KCuFeO2F2 (P4/nmm) was studied in r2SCAN+U, where its computed minimum direct band gap equals 1.30 eV.
Within r2SCAN+U+rVV10, O4SnTi2 (P21/c) is found to have a computed minimum direct band gap of 1.26 eV.
Within r2SCAN+rVV10, O4Sc2Sn (P21/c) is found to have a computed minimum direct band gap of 2.20 eV.
Al4CN2O (Pmn21) was studied in HSE06, where its computed minimum direct band gap equals 4.93 eV.
Fe2MoO6 (P42/mnm) was studied in r2SCAN+U, where its computed minimum direct band gap equals 1.96 eV.
In experiments on ZnO (F-43m), the band gap is 3.27 eV (zinc blende). Within HSE06, ZnO (F-43m) is found to have a computed minimum direct band gap of 2.40 eV.
Within r2SCAN+rVV10, BeSnN2 (P21) is found to have a computed minimum direct band gap of 1.61 eV.
Within HSE06, BeN4Sc2Si (P21) is found to have a computed minimum direct band gap of 2.90 eV.
Within HSE06, F4Si (I-43m) is found to have a computed minimum direct band gap of 11.13 eV.
Within HSE06, Al2NiO6Si (R3) is found to have a computed minimum direct band gap of 6.26 eV, a theoretical density of 4.64 g/cc and a decomposition energy (negative if stable) of 115 meV atom⁻¹.
O5Ti4 (I4/m) was studied in r2SCAN+U, where its computed minimum direct band gap equals 1.03 eV.
Al2As4Ca3 (C2/c) was studied in HSE06, where its computed minimum direct band gap equals 1.69 eV.
Sb2SrTe4 (P21/m) was studied in r2SCAN, where its computed minimum direct band gap equals 0.85 eV.
Within r2SCAN, BaCu3NbO5 (P1) (spin-restricted) is found to have a computed minimum direct band gap of 0.83 eV.
Within HSE06, AgInCr4Se8 (F-43m) is found to have a computed minimum direct band gap of 0.79 eV.
Within HSE06, ThTe2I2 (C2/m) is found to have a computed minimum direct band gap of 1.49 eV.
Al3BC4Si (R3m) was studied in HSE06, where its computed minimum direct band gap equals 3.13 eV.
Pb2PoS (P63/mmc) was studied in r2SCAN, where its computed minimum direct band gap equals 0.15 eV.
Within r2SCAN+U, AlCu5FeO13Rh5 (P3m1) is found to have a computed minimum direct band gap of 1.18 eV.
Al2O5Zr (Cmcm) was studied in HSE06, where its computed minimum direct band gap equals 6.63 eV and its computed SOC-corrected band gap equals 6.46 eV.
orthorhombic antiperovskite Ba3OSi was studied in HSE06, where its computed minimum direct band gap equals 0.60 eV.
Within HSE06, CrNi2O5 (I41/amd) is found to have a computed minimum direct band gap of 1.67 eV, a theoretical density of 4.46 g/cc and a decomposition energy (negative if stable) of 81 meV atom⁻¹.
Ho2CrO2S4 (Immm) was studied in r2SCAN+rVV10 (remark: 4f levels left out), where its computed minimum direct band gap equals 0.98 eV.
CuO4Y2 (P21/c) was studied in HSE06, where its computed minimum direct band gap equals 3.33 eV and its theoretical density equals 5.81 g/cc.